Hf2W2C3 [R-3m] by DFT-PBE -> DOS near E_F (about ±0.4 eV) 0.449 states/eV per atom
Ti2SiGe [C2/m], arsenic at the silicon position (AsSi), dopant: As, 20% by DFT (r2SCAN) (remark: doubtful) -> DOS near E_F (about ±0.4 eV) 0.537 states/eV per atom
NbMoSSe3 [P3m1], tantalum at the niobium position (TaNb) (next to 3 S and 3 Se), dopant: Ta, 25% by r2SCAN+D3(BJ) -> DOS near E_F (about ±0.4 eV) 0.352 states/eV per atom
ZrVS4 [P2/m] by PBE+D3(BJ) -> DOS near E_F (about ±0.4 eV) 0.501 states/eV per atom, spin polarization near the Fermi level 66.56 %, maximum local spin moment 0.989 μB
AuInGe2N4 [I-4], zinc at the indium position (ZnIn), on 1 of 4 sublattice sites by DFT-PBEsol (remark: doubtful) -> DOS near E_F (about ±0.4 eV) 0.149 states/eV per atom
ZrCuSiAs [P4/nmm], tantalum at the zirconium position (TaZr), on 1 of 8 sublattice sites by DFT-PBE -> DOS near E_F (about ±0.4 eV) 0.239 states/eV per atom
CsCl-type TiFe, platinum at the iron position (PtFe), on 1 of 16 sublattice sites by DFT (r2SCAN) (remark: doubtful) -> DOS near E_F (about ±0.4 eV) 0.407 states/eV per atom
rock-salt zirconium(III) nitride [Fm-3m] by AM05 -> DOS near E_F (about ±0.4 eV) 0.321 states/eV per atom
CdSn5O6 [Pmm2], sulfur at the oxygen position (SO) (site 1 of 4), on 1 of 12 sublattice sites by r2SCAN+D3(BJ) -> DOS near E_F (about ±0.4 eV) 0.090 states/eV per atom
Ta2NbWCo12 [I4/mmm] by PW91 -> DOS near E_F (about ±0.4 eV) 0.935 states/eV per atom
Sn2Ge2C [Cm], indium at the tin position (InSn) (site 2 of 4), dopant: In, 8.33% by DFT-PBE -> DOS near E_F (about ±0.4 eV) 0.162 states/eV per atom
KTiZr2O6 [Amm2] by DFT-PBEsol (remark: doubtful) -> DOS near E_F (about ±0.4 eV) 0.377 states/eV per atom, spin polarization near the Fermi level 65.55 %